First-principles data

[HSE] gallium nitride (GaN), iron–calcium complex (Fe_Ga–Ca_Ga), charge -1, spin 5/2, about Cs symmetry, nucleus: Ga with 4 N at 1.94 to 1.95 Å, 3.15 Å from the atom with the most spin, mean of 2 alike (remark: the isotropic part lacks core polarization): isotropic hf interaction constant a of ⁶⁹Ga = 6.30 MHz, ⁶⁹Ga anisotropic hyperfine parameter b (A∥ = a + 2b) = 0.86 MHz
[RPBE ΔSCF on r2SCAN+rVV10 geometries] clean Pt(111), Cl atom (in Cl3MoO; bonded to Mo) of the adsorbed product of the step MoOCl4 → MoOCl3* + Cl*, adsorption density 0.94 nm⁻² (remark: its lab check passed, but had no case like this; the program warned about the relaxation's electronic state; the product may have lower forms; a charge-transfer final state, so the main line may lie higher): Cl 2p3/2 core-level binding energy (CLBE, Fermi-level reference, aligned to one measured peak) = 197.70 eV
[LAK on r2SCAN geometries] amorphous In-Ga-Zn oxide (In:Ga:Zn = 2:1:3), Zn atom (bonded to 5 O at 2.00 to 2.37 Å), defect-free, quenched sample 7 (remark: such values missed their lab check; a learned potential made the glass): electric quadrupole interaction constant C_Q(⁶⁷Zn) = -16.4 MHz
[r2SCAN ΔSCF on r2SCAN+rVV10 geometries] β-phase Ga₂O₃ (010) facet with a hydroxyl layer of 5.8 terminally bound and 5.8 bridge-bonded OH per nm², surface O atom (bonded to H and Ga, and to Zn of the adsorbate; 0.2 Å below the adsorbate-free surface's top heavy atom; one of 2 alike) beside the adsorbed product of the step O-H* + O-ZnEt* → (O)2Zn* + C2H6 (earlier: ZnEt2 binds at O-H and loses Et as C2H6), adsorption density 0.73 nm⁻² (remark: its lab check passed, but had no case like this; the product may have lower forms): binding energy E_b of the oxygen 1s level with respect to the vacuum level of the surface without adsorbates (calibrated to one measured line) = 537.34 eV, binding energy offset of the oxygen 1s photoemission peak from the substrate's own peak = 1.60 eV, initial-state contribution to the O 1s core-level shift relative to the substrate peak = 0.68 eV, core-hole screening contribution to the O 1s BE shift relative to the substrate signal = 0.92 eV
[HSE] Si on Hf's site near the interface of Hf0.5Zr0.5O2/SiO2 on Si(001), 0.9 Å into the amorphous Hf0.5Zr0.5O2 from interface 2, the first interface of SiO2 with Hf0.5Zr0.5O2, at a site bonded to 6 O (remark: one site in one model): net spin moment, q = -1 = 1 Bohr magnetons, d(Si–O), shortest bond of the Si atom, q = -1 = 1.650 Å, IAO partial charge on Si (charge state -1) = 1.70 e, largest local magnetic moment by Hirshfeld analysis, on Zr, charge state -1 = 0.43 Bohr magnetons
[LAK on r2SCAN geometries] amorphous In-Ga-Zn-O (In:Ga:Zn = 1:3:2), O atom (bonded to 2 Ga and 1 Zn; 3.08 Å from the defect) at an O vacancy (charge 0; the missing O was bonded to 2 Ga and 1 Zn; nearest metals Ga at 1.7 Å, Ga at 1.7 Å, Zn at 2.8 Å, Ga at 3.2 Å and Ga at 3.3 Å) (remark: such values missed their lab check; a learned potential made the glass): ¹⁷O quadrupole coupling constant (C_Q) = 4.96 MHz
[RPBE ΔSCF on r2SCAN+rVV10 geometries] distorted cubic TaN(100) without adsorbates, surface Ta atom (bonded to 5 N, and to Br of the adsorbate; 0.5 Å below the adsorbate-free surface's top heavy atom; one of 2 alike) beside reacted Br2 (split into 2 × Br (on Ta)), adsorption density 0.65 nm⁻² (remark: its lab check passed, but had no case like this; the thin slab distorts; the surface is metastable, as it has a lower form; the slab is probably too thin, so it may be 0.4 eV off; other products may be lower): binding energy offset of the tantalum 4f7/2 photoemission peak from the substrate's own peak = -0.08 eV
[ωB97X-D3(BJ)] gaseous GaH2(hmds), name: (bis(trimethylsilyl)amido)dihydridogallium: Ga–H distance (center to ligand) = 1.560 Å, R_Ga–N = 1.837 Å, angle H-Ga-H = 122 degrees, min ∠H-Ga-N = 118 degrees, largest angle subtended at Ga by H and N = 120 degrees
[HSE06 (partly with r2SCAN force constants) + T-matrix] bixbyite In₂O₃, phosphorus dopant on an oxygen site (P_O), net charge +5, off-centre P in the optimised geometry, akin to an interstitial with an adjacent vacancy (remark: not checked against measurements; the defect's scattering is probably a little low; a charged defect's resonance can depend on the cell's size; rough, as an atom is too loosely held to be harmonic): lowest phonon scattering resonance frequency (sharp or broad) from phase-shift analysis = 1.1 THz
[r2SCAN+rVV10] Q³ α-cristobalite SiO₂(101) surface (4.9 SiOH nm⁻²), band of the bend of OH bonded to Si (mixed with the Si-O stretch of OH bonded to Si; motion of the slab's own bonds; 2 modes per cell) at the reacting site before the step O-H* + SiMe3(NC4H8) → O-SiMe2(NC4H8)* + CH4, supercell cross-section 1.6 nm² (remark: not checked against measurements): infrared intensity per cell for polarization perpendicular to the surface = 7.5 km/mol
[LAK with a full core hole on r2SCAN geometries] non-crystalline In-Ga oxide of metal composition In:Ga = 1:5, O atom (neighbours Ga at 1.80 Å (which has 4 O), Ga at 1.82 Å (3 O); 2.64 Å from the defect) at an O vacancy (charge 0; the missing O was bonded to 1 In and 2 Ga; nearest metals Ga at 1.3 Å, Ga at 1.8 Å, In at 2.4 Å, Ga at 3.3 Å and Ga at 3.6 Å) (remark: such values missed their lab check; a learned potential made the glass): shift in the O K-edge absorption threshold with respect to the same atom without the defect = -1.09 eV, shift of the intensity-weighted mean energy of the O K-edge absorption vs. the same atom with the defect absent = -0.18 eV
[rev-vdW-DF2] WOCl4 adsorbed on Si-terminated tetragonal WSi2(112) precovered with 6.4 Cl per nm², 1.24 nm² cell (remark: the surface itself rearranges; the layer has a lower arrangement that the search missed; may include a further rebuilding of the surface): longest W-Cl bond length in the adsorbate = 2.36 Å, d_W–O of the adsorbed species = 1.69 Å